Computed values

Formula	Case	Theory	Remark	Result
surface reaction H<sub>2</sub>O<sub>2</sub>(ads) → 2 OH(ads) on Mo(110) with 2.3 EtCp per nm² coadsorbed	A = 1.75 nm²	harmonic transition-state theory on r²SCAN+rVV10//rev-vdW-DF2	the same calculation in rev-vdW-DF2 missed its lab check on clean surfaces' barriers; no saddle, as the path falls straight to the products	log10 of the reverse rate coefficient in s⁻¹ per surface site at 300 °C, for unit coverages of the reacting species -35.7
reaction AlH(CH3)2* → AlH(CH3)* + CH3* on Al-terminated RuAl(100) precovered with 3.1 (Cp) per nm²	A = 1.61 nm²	harmonic transition-state theory on r²SCAN+rVV10//rev-vdW-DF2	the same calculation in rev-vdW-DF2 missed its lab check on clean surfaces' barriers; no saddle, and the path may rise further	log10 of the reverse rate coefficient in s⁻¹ per surface site at 300 °C, for unit coverages of the reacting species 6.7
the reaction CNH* → NH* + C* on Si/Ti-terminated Ti5Si3(0001)	-	harmonic transition-state theory on r²SCAN+rVV10//rev-vdW-DF2	the same calculation in rev-vdW-DF2 missed its lab check on barriers; run without spin, with rev-vdW-DF2's change with spin added; the program warned about an electronic state; an adsorbed atom has sunk below the surface; no saddle was found on the path	log10 of the reverse rate coefficient in s⁻¹ per surface site at 300 °C, for unit coverages of the reacting species -17.8
the reaction Si2H6* → SiH3SiH2* + H* on Ni/Si-terminated NiSi(111) precovered with 6.9 Cl per nm²	1.16 nm² cell	harmonic transition-state theory on RPBE//rev-vdW-DF2	the layer rearranges into a higher form than its reference, and a lower one may exist; the surface itself rearranges	log10 of the reverse rate coefficient in s⁻¹ per surface site at 300 °C, for unit coverages of the reacting species 9.6
Si<sub>3</sub>H<sub>8</sub>* → SiH<sub>3</sub>SiH<sub>2</sub>SiH<sub>2</sub>* + H* on Si-terminated C54-TiSi<sub>2</sub>(111) with preadsorbed C<sub>6</sub>H<sub>6</sub> at 1.7 nm⁻²	A = 1.82 nm²	harmonic transition-state theory on r²SCAN+rVV10//rev-vdW-DF2	the same calculation in rev-vdW-DF2 missed its lab check on clean surfaces' barriers; an adsorbed state may be short-lived; the saddle is mainly another motion than the bond's breaking; may be too fast, as any rise to the separated fragments isn't counted	log10 of the reverse rate coefficient in s⁻¹ per surface site at 300 °C, for unit coverages of the reacting species 8.4
reaction Rh(MeCp)(chd)* → Rh(cyclo[C(CH2)CHCHCHCH])(chd)* + H* on Rh(100)	chd: 1,3-cyclohexadiene	harmonic transition-state theory on rev-vdW-DF2	this method missed its lab check on barriers; an adsorbate's ring lies on the surface, and has nearly left its metal	log10 of the reverse rate coefficient in s⁻¹ per surface site at 300 °C, for unit coverages of the reacting species -16.8
the reaction Ir(C2H4)(Cp)* → Ir(C2H4)* + (Cp)* on Ir(100)	-	harmonic transition-state theory on rev-vdW-DF2	this method missed its lab check on barriers	log10 of the reverse rate coefficient in s⁻¹ per surface site at 300 °C, for unit coverages of the reacting species -0.2
the reaction RuO(PhEt)* → Ru(PhEt)* + O* on Ru(10-15)	PhEt: ethylbenzene	harmonic transition-state theory on optB88-vdW//rev-vdW-DF2	the same calculation in rev-vdW-DF2 missed its lab check on barriers; an adsorbate's ring lies on the surface, and has nearly left its metal; the barrier may be too low, as DFT didn't follow the whole path	log10 of the reverse rate coefficient in s⁻¹ per surface site at 300 °C, for unit coverages of the reacting species 5.8
SiH<sub>2</sub>I<sub>2</sub>(ads) → SiHI<sub>2</sub>(ads) + H(ads) on Ni-terminated δ-Ni<sub>2</sub>Si(100) (axes b < a < c), Cl-precovered at 5.7 nm⁻²	A = 1.05 nm²	harmonic transition-state theory on RPBE//rev-vdW-DF2	-	log10 of the reverse rate coefficient in s⁻¹ per surface site at 300 °C, for unit coverages of the reacting species 5.9; base-10 logarithm of the reaction probability per incident gas molecule at 300 °C, if not blocked by the layer -6.7
the reaction Ni(C2H4)Cl* → NiCl* + C2H4* on Al-terminated Ni2Al3(10-11)	-	harmonic transition-state theory on RPBE//rev-vdW-DF2	the barrier may be too low, as DFT didn't follow the whole path	log10 of the reverse rate coefficient in s⁻¹ per surface site at 300 °C, for unit coverages of the reacting species 2.2
H elimination from adsorbed SiH<sub>3</sub>CH<sub>3</sub> to adsorbed SiH<sub>2</sub>CH<sub>3</sub> on Si-terminated IrSi(011) (lattice axes b < a < c) carrying 5.1 F/nm²	A = 1.57 nm²	harmonic transition-state theory on rev-vdW-DF2	this method missed its lab check on clean surfaces' barriers	log10 of the reverse rate coefficient in s⁻¹ per surface site at 300 °C, for unit coverages of the reacting species -1.5
surface reaction NH<sub>3</sub>(ads) + F(ads) → NH<sub>2</sub>(ads) + HF(ads) on Pt(111)	-	harmonic transition-state theory on RPBE//rev-vdW-DF2	-	log10 of the reverse rate coefficient in s⁻¹ per surface site at 300 °C, for unit coverages of the reacting species 8.1